Computed values

bare Ru(0001) versus hydroxylated monoclinic ZrO$_{2}$($\bar{1}$11), with 4.5 bridging OH per nm², initial uptake of tricarbonyl(trimethylenemethane)ruthenium after the inhibitor butanal (100 Pa; a full layer wherever it stays), precursor at 10 Pa; transition-state theory on rev-vdW-DF2//r2SCAN+rVV10 (no better than guessing on published processes) (remark: this method missed its lab check on sticking probabilities; first steps on ideal surfaces, not a film's selectivity; the limits are for a further step that takes 1 s or no time; this approach missed its lab check on selectivity; uptake on Ru(0001) may be too high; uptake on ZrO2 is rough); lower bound on the base-10 logarithm of the uptake rate on Ru(0001) relative to ZrO$_{2}$ at 150 °C -4.8; lower bound on the base-10 logarithm of the uptake rate on Ru(0001) relative to ZrO$_{2}$ at 250 °C -3.9; lower bound on the base-10 logarithm of the uptake rate on Ru(0001) relative to ZrO$_{2}$ at 350 °C -3.3; maximum log10 ratio of uptake rates, Ru(0001) over ZrO$_{2}$, at 150 °C (upper bound) 0.9; maximum log10 ratio of uptake rates, Ru(0001) over ZrO$_{2}$, at 250 °C (upper bound) 3.1; maximum log10 ratio of uptake rates, Ru(0001) over ZrO$_{2}$, at 350 °C (upper bound) 2.6
oxygen-transfer redox reaction RuO$_{4}$(g) + CO(g) → RuO$_{3}$(g) + CO$_{2}$(g); PBE0-D3(BJ)//ωB97X-D3(BJ) (remark: the same calculation in ωB97M-V missed its lab check on transition metals' reaction enthalpies); ΔH$_{rxn}$ at 298 K -189.5 kJ/mol
reaction ZrCl4* + SiH3* → ZrCl3* + SiH3Cl* on Si-terminated ZrSi2(021) (axes c < a < b); rev-vdW-DF2 (remark: this method missed its lab check; the saddle has no imaginary mode on a rigid slab); activation barrier with respect to the separately adsorbed reactants 1.00 eV
surface of dried amorphous SiO$_{2}$, with exposed Si atoms under strain and 1.4 free OH per square nanometre, N atom (bonded to 3 Si, and to Si of the surface) of intact adsorbed trisilylamine, coverage 0.69 per nm²; PBEsol ΔSCF on r2SCAN+rVV10 geometries (remark: its lab check passed, but had no case like this; one small patch, and a learned potential made the glass; the surface is metastable, as it has a lower form; at best metastable, as a reacted form is lower); N 1s XPS binding energy referred to the vacuum level of the surface before adsorption and calibrated to a single measured peak 405.41 eV
a single Mo adatom on Mo(110) with Sn in a quarter of its top layer; r2SCAN+rVV10 (remark: the added element's arrangement is assumed); d(ad–Mo), shortest, most stable site 2.41 angstrom; height above the topmost atom of the clean surface at the most stable adsorption site 1.24 angstrom; Bader charge in the most favourable adsorption site -0.05 e; abs(m$_{s}$) of the adatom from Hirshfeld partitioning, lowest-energy adsorption site 0.00 μB
amorphous InGaZnO4 (cooled at 3 K/ps), O atom (bonded to 2 In and 2 Ga; 3.70 Å from the defect) at an O vacancy (charge 0; the missing O was bonded to 3 Ga; nearest metals Ga at 1.7 Å, Ga at 1.9 Å, Ga at 2.4 Å, Ga at 2.8 Å and Zn at 3.3 Å); r2SCAN (remark: not checked against measurements; a learned potential made the glass; with the core hole its sign may differ); initial-state O 1s core-level binding energy shift relative to the O average in the defect-free film 0.74 eV; ΔE$_{B}$(O 1s, initial state) with respect to the same site in the defect-free cell 0.02 eV
amorphous Ga$_{2}$O$_{3}$, O atom (bonded to 3 Ga; 3.36 Å from the defect) at an O vacancy holding one H (charge +1; as H on metal; the missing O was bonded to 3 Ga; nearest metals Ga at 1.7 Å, Ga at 2.0 Å, Ga at 2.0 Å, Ga at 2.9 Å and Ga at 3.1 Å); LAK on r2SCAN geometries (remark: such values missed their lab check; a learned potential made the glass); ¹⁷O quadrupole coupling constant (C_Q) 5.37 MHz
CH2NH adsorbed on Si-terminated PtSi(011) (axes b < a < c); optB88-vdW//rev-vdW-DF2 (remark: the same calculation in rev-vdW-DF2 missed its lab check); binding energy to the surface (negative if bound) -1.99 eV; E$_{f}$ [CH$_{4}$(g)/NH$_{3}$(g)/H$_{2}$(g) reference] 0.35 eV
the reactant complex of the gas-phase abstraction InCl3 + SiH3 → InCl2 + SiH3Cl, doublet; PW6B95-D3(BJ)//ωB97X-D3(BJ) (remark: not checked against measurements); H − H(separated reactants) at 298 K -49.3 kJ/mol
alpha-alumina, Ir-for-Al substitution (Ir$_{\mathrm{Al}}$), net spin 1 μB at charge +1 and 0 μB at charge 0; r2SCAN (remark: such values missed their lab check); Franck–Condon relaxation energy in charge state +1 after a vertical transition from charge state 0 0.94 eV; Huang–Rhys S of the final charge state +1 after a vertical transition at the geometry of charge state 0 11; effective vibrational quantum ħΩ at charge +1 along the generalized coordinate Q between charge states +1 and 0 79 meV; Franck–Condon relaxation energy in charge state 0 after a vertical transition from charge state +1 0.96 eV; Huang–Rhys S of the final charge state 0 after a vertical transition at the geometry of charge state +1 11; effective vibrational quantum ħΩ at charge 0 along the generalized coordinate Q between charge states +1 and 0 79 meV
the gas-phase dissociative ionization e⁻ + Si(O)H(OH) → SiO(OH) + H⁺ + 2 e⁻; ωB97M-V//ωB97X-D3(BJ) (remark: not checked against measurements); thermodynamic threshold (T = 0 K) 17.20 eV
N$_{2}$H$_{4}$* dissociation to NH$_{2}$NH* + H* on NH/Ru(0001) with 5.9 NH species/nm², 1.02 nm² cell; harmonic transition-state theory on optB88-vdW//rev-vdW-DF2 (remark: the same calculation in rev-vdW-DF2 missed its lab check on clean surfaces' barriers; any barrier to entering the layer is left out); decadic logarithm of the reactive sticking coefficient at 300 °C in the absence of blocking by the layer 0.0